Calculated properties

1. Ir3Y5 (#9), lutetium dopant on an yttrium site (Lu_Y) (5-fold site), 1 in every 20 substituted: PBEsol substitution energy -0.09 eV
2. IrSb (#194): r2SCAN density of states within about 0.2 eV of the Fermi level 0.440 states/eV per atom, mean Fermi velocity 8.046 10⁵ m/s
3. BiCdSb(11-20) slab (#156), d_slab = 10.6 Å: LDA (remark: doubtful: it includes the strain energy of another functional's geometry) surface energy 0.55 J/m²
4. Zn2CdSTe2 (#44), bromine dopant on a sulfur site (Br_S), 1 in every 5 substituted: r2SCAN+SOC (remark: doubtful: it includes the strain energy of another functional's geometry) substitution energy 1.19 eV
5. In3Zr2Sc (#65): HSE06 (remark: doubtful: it includes the strain energy of another functional's geometry) energy of formation -0.44 eV per atom
6. PdPt3Ca2Ge4 (#115): HSE06 density of states within about 0.4 eV of the Fermi level 0.354 states/eV per atom
7. SnGa8Fr6 (#8), intermediate defect pair: vdW-DF2 (remark: doubtful: it includes the strain energy of another functional's geometry) interaction energy of the pair (negative for attraction) -0.185 eV
8. Zn2Ag5Ca2 (#123), cadmium dopant on a zinc site (Cd_Zn), 1 in every 8 substituted: WC (remark: doubtful: it includes the strain energy of another functional's geometry) substitution energy 0.19 eV
9. AlScY2O6 (#148), titanium dopant on a scandium site (Ti_Sc), 1 in every 4 substituted: evGW0@r2SCAN theoretical widest gap near the Fermi level 3.615 eV, theoretical gap between filled and empty levels 3.063 eV
10. SnNi2Sr2Si3 (#8): PBEsol density of states within about 0.4 eV of the Fermi level 0.449 states/eV per atom
11. Zn4Mg4SeTe7 (#25): BLYP theoretical band gap 1.14 eV
12. NaLiTeF6 (P312): SevenNet-l3i5 (machine-learned potential) energy of formation -2.45 eV per atom
13. TiZrSe2Te2 (#10), sheet, N = 2 layers: rVV10 work function 5.17 eV
14. GaIn4BAs6 (#1): r2SCAN+D3(BJ) theoretical gap between filled and empty levels 0.000 eV
15. Ga2AgSc2 (#127), neutral vacancy on the scandium sublattice (V_Sc), 30 atoms/cell: r2SCAN mean outward shift of the defect site's first shell of neighbours -0.012 Å, largest shift of a host atom 0.169 Å
16. Cu2SiS3 (Cmc21), (110) surface, 10.9 Å film: r2SCAN ionization potential 5.46 eV
17. MoK3Se4 (#217): PBEsol+DMFT largest lasting moment of a d shell in the paramagnet 0.831 μB, largest instantaneous moment of a d shell 1.886 μB, mass enhancement of the quasiparticles 1.575
18. Cu2PbSr3O4F4 (#38): PBEsol energy of formation -2.38 eV per atom
19. GaZnAg(11-20) slab (#156), d_slab = 7.3 Å: r2SCAN+D3(BJ)-ATM surface energy 0.94 J/m²
20. Na4Br3Cl (Pm-3m): PBEsol static permittivity 7.1
21. V3NbO10 (#1): LDA+U mean electron mass 1.73 electron masses
22. BaAu8Zn4 (C2/m), Pt substituting for Au (14-fold site), 1 in 16: PBEsol substitution energy -0.17 eV
23. MoV3(010) slab (#63), d_slab = 4.2 Å: r2SCAN+SOC surface energy 2.79 J/m²
24. Bi2FeGd6 (#189), tin dopant on a bismuth site (Sn_Bi), 1 in every 6 substituted: r2SCAN density of states within about 0.4 eV of the Fermi level 0.733 states/eV per atom, spin polarisation near the Fermi level 7.14 %, net spin moment of the cell 144.8 μB, largest spin moment on one atom 7.523 μB